First-principles data

monoclinic P21/c Hf₀.₅Zr₀.₅O₂ with 3.12% cation-site Ba doping and 1.56% of O sites vacant for charge compensation (ε_xx = ε_yy = -1% referred to the polar phase's (111) plane, this phase's own lowest-energy orientation, one SQS realization, Zr₁₆Hf₁₅BaO₆₃) was studied in HSE06 on r2SCAN+rVV10 geometries (remark: not checked against measurements; the monoclinic phase is strongly distorted), where its shift of the highest occupied level from its position in the polar Pca2_1 film, using anion alignment equals -0.02 eV and its conduction band edge relative to that of the polar Pca21 film, with levels aligned at the anions equals 0.18 eV.

ZrCl₄ on GaAs(110) with OH on all top Ga sites and H on all top As sites, one per site (undissociated, 0.74 molecules/nm²) was studied in ωB97M-V//r2SCAN+rVV10 (remark: not checked against measurements; the surface is metastable, as it has a lower form; at best metastable, as a reacted form is lower in r2SCAN+rVV10), where its adsorption energy (negative if bound) equals -1.82 eV.

Within DD-r2SCAN, the Sn_Si–Au_Si center in Si (spin-polarized, total moment 1 μB at charge state 0 and 0 μB at charge state -1) is found to have a generalized coordinate change ΔQ, charge states 0/-1 of 2.40 amu^½ Å and a peak atomic displacement for the 0/-1 charge-state pair of 0.12 Å.

the ligand-exchange pathway from YCl₃ + SiH(CH₃)₃ to YHCl₂ + SiCl(CH₃)₃ in the gas phase was studied in collision-limit rate theory on PBE0-D3(BJ)//ωB97X-D3(BJ) (remark: not checked against measurements; no saddle was found, and the real rate may be far lower), where its log10 of the upper-bound bimolecular rate constant in cm³/(molecule·s) at 100 °C (high-pressure limit) equals -25.3, its log10 of the upper-bound bimolecular rate constant in cm³/(molecule·s) at 200 °C (high-pressure limit) equals -21.7, its log10 of the upper-bound bimolecular rate constant in cm³/(molecule·s) at 300 °C (high-pressure limit) equals -19.4 and its log10 of the upper-bound bimolecular rate constant in cm³/(molecule·s) at 400 °C (high-pressure limit) equals -17.7.

the reaction Si(C₂H₅)(CH₃)₂-OSiH₃ + HF₂⁻ (aqueous Si–O cleavage, cluster model for silylated oxides or low-k films) (3 additional explicit water molecules, 1 M etchant, associative mechanism) was studied in r2SCAN-D4/SMD//B3LYP-D4 (remark: this method missed its lab check), where its activation free energy at 25 °C (largest rise from the reactants or any earlier minimum) equals 89.2 kJ/mol and its decadic logarithm of the Eyring–Polanyi rate per bond in s⁻¹ at 25 °C with etchant at 1 mol dm⁻³ equals -2.8.

Within HSE06 on r2SCAN geometries, a Zn atom (bonded to 4 O; 3.83 Å from the defect) at an O vacancy with one H 2.7 Å away (charge -1; as H on metal; the missing O was bonded to 3 In and 1 Zn; the metals nearest to the vacant site are In at 1.5 Å, In at 2.1 Å, Zn at 2.2 Å, In at 2.4 Å and In at 3.7 Å) in amorphous In-Zn oxide (In:Zn = 2:1) (remark: such values missed their lab check; a learned potential made the glass; it may ionize in a larger cell; metals trap two of the electrons, and in HSE06 such forms are almost never as stable as charge +1) is found to have a ⁶⁷Zn quadrupole coupling constant (C_Q) of 10.3 MHz.

Within r2SCAN+rVV10 on rescaled r2SCAN geometries, the V_Al–Ar complex in Ti₂AlC (P6₃/mmc) (Ar with 6 Ti and 6 Al neighbors) (remark: not checked against measurements) is found to have a ZPE-uncorrected E_bind(Ar_i–vacancy) with attraction taken as positive of 3.76 eV and an Ar–vacancy binding energy (relative to interstitial Ar, positive for attraction, with r2SCAN ZPE correction) of 3.77 eV.

Within HSE06 on r2SCAN+rVV10 geometries, Ba-site co-substituted BaZrO₃ perovskite (1 Bi + 1 Na, 8-f.u. cell) (cell relaxed to zero stress, most favorable configuration found, in space group Pm) (remark: not checked against measurements) is found to have a calculated VBM–CBM gap of 4.85 eV.

Within RPBE//rev-vdW-DF2, atomic I adsorbed on Ru/Si-terminated CsCl-type RuSi(110) precovered with 6.2 CO per nm² (simulation cell of 0.97 nm² in the surface plane) (remark: the same calculation in rev-vdW-DF2 missed its lab check on clean surfaces) is found to have an adsorption energy E_ads (negative = bound) of -1.74 eV and a weakening of adsorption relative to the clean surface (positive if weaker) of 0.37 eV.

An In atom (bonded to 5 O at 2.09 to 2.20 Å) in amorphous In-Ga-Zn oxide (In:Ga:Zn = 5:1:6) (defect-free, quenched sample 6) was studied in DFT (r2SCAN) (remark: such values missed their lab check, which had only other elements; a learned potential made the glass), where its quadrupole coupling constant C_Q of ¹¹⁵In equals -124 MHz and its quadrupole asymmetry parameter η equals 0.66.

Within r2SCAN+rVV10, the band of the Al-O stretch of OH bonded to two Al and Zn (one mode per cell) at the reacting site after the step O-SiMe3* + ZnEt2 → O-ZnEt* + SiMe3Et (earlier: SiMe3(NMe2) binds at O-H and loses NMe2 as HNMe2) on hydroxylated α-Al2O3(0001), with 15.3 bridging OH per nm² (1.4 nm² cell) (remark: not checked against measurements; the product may have lower forms; less sure, as it couples to atoms that were held) is found to have an infrared intensity per cell for polarization perpendicular to the surface of 12 km/mol.

Within DD-r2SCAN, the point defect Cr_B in cubic BAs (spin-polarized, total moment 3 μB at charge state 0 and 4 μB at charge state -1) (remark: such values missed their lab check) is found to have a vertical transition energy for radiative electron capture, initial charge state 0 of 0.53 eV, a vertical defect-to-conduction-band transition energy, initial charge -1 of 0.85 eV, an E_em^vert (h⁺ capture, initial q = -1) of 1.03 eV and a vertical absorption energy for exciting a valence band electron to the defect at charge 0 of 1.35 eV.

Ar at a vacancy trap site in Pt (Fm-3m) was studied in RPBE on rescaled r2SCAN geometries (remark: not checked against measurements; run without spin, though r2SCAN would give the crystal moments; the small cell strains the interstitial, raising its energy), where its common logarithm of the vacancy content per matrix atom that puts half of the Ar in Ar–vacancy complexes at 100 °C equals -64.5, its common logarithm of the vacancy content per matrix atom that puts half of the Ar in Ar–vacancy complexes at 400 °C equals -35.3 and its common logarithm of the vacancy content per matrix atom that puts half of the Ar in Ar–vacancy complexes at 800 °C equals -21.8.

Within PBEsol on HSE06 geometries, the point defect Ni_La in A-La₂O₃ (charge 0, spin 3/2, about C3v symmetry, nucleus: Ni with 4 O at 1.86 to 1.94 Å, part of the defect and with the most spin) (remark: transition-metal guests' couplings missed their lab check; the orbital term is left out, and may be large) is found to have a ⁶¹Ni anisotropic hyperfine coupling (A_∥ − A_iso)/2 of 18.7 MHz.

Ag segregated at the Σ5 (310)[001] symmetric tilt grain boundary in bcc W (1 solute atom per 0.79 nm²) was studied in RPBE (remark: the same calculation in r2SCAN missed its lab check), where its solute segregation energy to the lowest-energy site from a substitutional site in bulk W (negative if bound) equals -0.80 eV.

Within r2SCAN + transition-state theory, interstitial hydrogen in amorphous indium gallium oxide (In:Ga = 2:1) (S1 (180-atom structural model)) (remark: a learned potential made the glass; not checked against measurements) is found to have a proton-to-deuteron diffusion coefficient ratio at 100 °C of 3.7.

Within rev-vdW-DF2, the reaction Ir(EtCp)(cod)* + O* → Ir(cyclo[CCH2CH2CHCHCH2CH2CH])(EtCp)* + OH* on Ir(100) (cod: 1,5-cyclooctadiene) (remark: this method puts whole depositions too far uphill; an adsorbate's ring lies on the surface, and has nearly left its metal) is found to have an energy of reaction with all species adsorbed separately of -3.53 eV.

Ni at the coincidence interface of Ir(111) with Si-terminated 3C-SiC(111) (one solute atom per 0.77 nm², matched at 4:3 surface cells, rotated by 30°, SiC strained by 1.9% and 1.9%) was studied in DFT (PBEsol) (remark: the same calculation in r2SCAN missed its lab check; an idealized interface, with no sites tried inside the SiC; the conductor would break within itself first), where its Rice-Wang embrittlement energy per solute atom, signed negative for embrittlers and positive for cohesion enhancers, solute ending up on the Ir fracture surface equals 0.13 eV.

The point defect K_Ca in CaF₂ (Fm-3m) was studied in r2SCAN with HSE06 band edges + a polaron self-interaction correction (remark: this method missed its lab check on levels), where its ZPL (e⁻ capture at q = 0) equals 7.00 eV, its lattice reorganization energy λ (e⁻ capture, initial q = 0) equals 2.79 eV, its average phonon energy for electron capture in charge state 0 equals 54 meV, its lower limit on the Huang–Rhys factor for electron capture by a center of charge 0 equals 52.0, its classical energy barrier to non-radiative electron capture by the defect in charge state 0 equals 1.59 eV and its free-to-bound emission linewidth at 300 K (electron capture in charge state 0) equals 1.03 eV.

The etch step (*NH)Si(CH3)3 + H2O(g) → *NH2 + Si(CH3)3(OH)(g) (H2O breaking the last Si-N back bond) on α-cristobalite SiO2(101) with 4.9 single silanols per nm² (1.63 nm² cell) was studied in transition-state theory on RPBE//r2SCAN+rVV10 (remark: r2SCAN+rVV10 missed its lab check on barriers; a lower path may exist), where its log10 of the reaction rate per free site in s⁻¹ from the gas phase at 1 Torr and 25 °C equals -19.2, its log10 of the reaction rate per free site in s⁻¹ from the gas phase at 1 Torr and 250 °C equals -10.7, its log10 of the reaction rate per free site in s⁻¹ from the gas phase at 1 Torr and 600 °C equals -6.1 and its log₁₀ of the surface reaction rate constant k (s⁻¹) from the adsorbed state at 25 °C equals -11.5.

Within DFT (r2SCAN), interstitial H in amorphous In-Sn oxide (In:Sn = 9:1) (153-atom sample no. 4) (remark: a learned potential made the glass; not checked against measurements) is found to have a site-averaged energy over all O sites above the lowest-energy form found, q = +1 of 0.72 eV and a root-mean-square deviation of the site energy from its mean over all O sites, q = +1 of 0.36 eV.

A C atom (bonded to 3 H and C; one of 2 alike) of intact adsorbed AlMe2(OiPr) on β-Si3N4(0001) with 6.0 F and 6.0 NH per nm² (coverage 0.67 per nm²) was studied in PBEsol ΔSCF on r2SCAN+rVV10 geometries (remark: its lab check passed, but had no case like this; at best metastable, as a reacted form is lower), where its C 1s BE (vs. E_vac of the adsorbate-free surface, one-point calibration to experiment) equals 289.51 eV.

The antimony impurity atom on the (110) facet of Mo (Im-3m) (stepped (5 4 -1) surface without reconstruction, 11.5 Å terraces, steps parallel to [1-11], one first-layer Mo at the terrace center replaced by Sb for every 8.1 Å of step) was studied in DFT (PBEsol) (remark: converged only to about 0.04 eV), where its change in work function (Φ − Φ_clean) equals -0.09 eV.

The Va_Al–Ga_Al center in AlN (charge 0, spin 3/2, about Cs symmetry, nucleus: N with 2 Al at 1.86 Å and 1 Ga at 1.92 Å, 3.44 Å from the atom with the most spin) was studied in r2SCAN on HSE06 geometries, where its ¹⁴N quadrupole coupling constant e²qQ/h equals 4.05 MHz and its Voronoi atomic spin population ρ equals 0.680 electrons.